First-principles data

CsOs2O6 [Fd-3m], neutral Cs interstitial, 36-atom cell, from the pure elements | rev-vdW-DF2 (remark: doubtful: it includes the strain energy of another functional's geometry) | E_f: 0.94 eV
yttrium ruthenium silicide YRu2Si2 [I4/mmm, no. 139], neutral point defect Ru(i), 25 atoms per supercell, pure elements as reference | r2SCAN | E_f: 2.90 eV
thallium vanadium carbide TlVC2 [R3m, no. 160], neutral point defect Va(C) (3-fold site), 28 atoms per supercell, pure elements as reference | PBE | E_f: 0.56 eV
Al2As3K4Na2P [P1, no. 1], neutral point defect As(Al), 24 atoms per supercell, pure elements as reference | PBEsol+D3 (remark: doubtful: it includes the strain energy of another functional's geometry) | E_f: 1.75 eV
platinum nickel silicide PtNi3Si4 [Pmc2_1, no. 26], neutral point defect Pt(i), 32 atoms per supercell, pure elements as reference | r2SCAN (remark: doubtful: it includes the strain energy of another functional's geometry) | E_f: 0.04 eV
HfN8Si5 [I-4, no. 82], neutral point defect Va(N) (next to 3 Si), 28 atoms per supercell, pure elements as reference | PBE (remark: doubtful: it includes the strain energy of another functional's geometry) | E_f: 4.60 eV
lead cadmium zinc selenide PbCd2Zn3Se6 [Cm, no. 8], neutral point defect Va(Cd) (site 2 of 2), 36 atoms per supercell, pure elements as reference | r2SCAN (remark: doubtful: it includes the strain energy of another functional's geometry) | E_f: 2.70 eV
niobium molybdenum nitride Nb2MoN3 [Cmcm, no. 63], neutral point defect C(i), 36 atoms per supercell, pure elements as reference | PBEsol (remark: doubtful: it includes the strain energy of another functional's geometry) | E_f: 4.37 eV
SnSiGe2 [I-42d], neutral Ge-on-Sn antisite, under -3% of biaxial strain in the (001) plane, 32-atom cell, from the pure elements | PET-MAD-S 1.6+D3(BJ) (machine-learned potential) | E_f: -0.08 eV
Ti3HfCN3 [P4/mmm], neutral Hf-on-Ti antisite (next to 6 N), 32-atom cell, from the pure elements | PBE | E_f: -0.20 eV
indium nitride InN [I4/mmm, no. 139], neutral point defect In(i), 32-atom supercell at -0.75% equibiaxial strain parallel to (001), In-rich growth conditions | PET-OMAD-S (machine-learned potential) | E_f: 6.94 eV
GeO8SiW2 [Pmmm, no. 47], neutral point defect Va(W) (site 2 of 2), 36 atoms per supercell, pure elements as reference | PBE | E_f: -0.44 eV
lithium hafnium molybdenum oxide Li2HfMoO6 [R3, no. 146], neutral point defect Li(Hf), 40 atoms per supercell, pure elements as reference | PBEsol | E_f: 11.12 eV
hafnium molybdenum nitride HfMoN2 [P-6m2, no. 187], neutral point defect N(i), 36 atoms per supercell, pure elements as reference | revPBE (remark: doubtful: it includes the strain energy of another functional's geometry) | E_f: 3.28 eV
zirconium tin oxide ZrSn3O8 [Immm, no. 71], neutral point defect Va(O) (site 3 of 3), 24 atoms per supercell, pure elements as reference | PBEsol | E_f: 4.27 eV
CGeSi2 [R3m, no. 160], neutral point defect Ge(Si) (4-fold site), 28 atoms per supercell, pure elements as reference | LDA | E_f: 0.54 eV
GeSb2Se4 [R3m], neutral Se vacancy (site 2 of 4), 28-atom cell, from the pure elements | vdW-DF-cx (remark: doubtful: it includes the strain energy of another functional's geometry) | E_f: 1.75 eV
Al4AsGa4P7 [P3m1, no. 156], neutral point defect Va(P) (site 3 of 7), 48 atoms per supercell, pure elements as reference | LDA (remark: doubtful: it includes the strain energy of another functional's geometry) | E_f: 3.56 eV
ordered Hf0.5Zr0.5C [P4/mmm, no. 123], neutral point defect Va(C) (next to 4 Hf and 2 Zr), 32 atoms per supercell, pure elements as reference | revPBE (remark: doubtful: it includes the strain energy of another functional's geometry) | E_f: 1.34 eV
ordered Sc0.6In0.4N [C2/m, no. 12], neutral point defect Sc(In), 30 atoms per supercell, pure elements as reference | PBEsol (remark: doubtful: it includes the strain energy of another functional's geometry) | E_f: -4.64 eV
ordered CdAs0.5P1.5 [C2, no. 5], neutral point defect Cd(i), 24 atoms per supercell, pure elements as reference | PET-MAD-S 1.6 (machine-learned potential) | E_f: 0.95 eV
NbS3SeW [P3m1, no. 156], neutral point defect Va(S) (site 3 of 3), 24 atoms per supercell, pure elements as reference | r2SCAN (remark: doubtful: it includes the strain energy of another functional's geometry) | E_f: 2.45 eV
AlAs5Ga5P [Pm, no. 6], neutral point defect Va(As) (site 5 of 5), 24 atoms per supercell, pure elements as reference | r2SCAN (remark: doubtful: it includes the strain energy of another functional's geometry) | E_f: 3.77 eV
ordered Sn0.5Ge0.5O2 [Pmn2_1, no. 31], neutral point defect Va(Ge), 24 atoms per supercell, pure elements as reference | PBE (remark: doubtful: it includes the strain energy of another functional's geometry) | E_f: 10.41 eV
CaAg [Cmcm], neutral Ag-on-Ca antisite, 24-atom cell, Ag-rich | PBE (remark: doubtful: it includes the strain energy of another functional's geometry) | E_f: 0.24 eV
ordered TiS1.5Se0.5 [P3m1, no. 156], neutral point defect Va(Se), 24 atoms per supercell, pure elements as reference | PBE+D3(BJ) | E_f: 1.22 eV
GeMg2O6Si [R3, no. 146], neutral point defect Va(O) (site 2 of 2), 40 atoms per supercell, pure elements as reference | PBE | E_f: 4.81 eV
ordered Sn0.25Ge0.125Si0.625 [P-42m, no. 111], neutral point defect Va(Si) (next to 1 Ge, 1 Si and 2 Sn), 32 atoms per supercell, pure elements as reference | PET-MAD-S 1.6 (machine-learned potential) | E_f: 2.09 eV
S2SeZn3 [P2_1, no. 4], neutral point defect Se(S) (site 2 of 2), 24 atoms per supercell, pure elements as reference | WC (remark: doubtful: it includes the strain energy of another functional's geometry) | E_f: 0.30 eV
CdSe5TeZn5 [Cm, no. 8], neutral point defect Te(Zn) (site 2 of 5), 36 atoms per supercell, pure elements as reference | PBEsol | E_f: 3.08 eV
Zn2Cd3S4Te [I-4m2], neutral Te-on-Zn antisite, 30-atom cell, from the pure elements | r2SCAN (remark: doubtful: it includes the strain energy of another functional's geometry) | E_f: 3.57 eV
Al5As2PSb2 [Cm, no. 8], neutral point defect Sb(Al) (next to 3 As and 1 Sb), 30 atoms per supercell, pure elements as reference | PET-OMAD-S (machine-learned potential) | E_f: 1.88 eV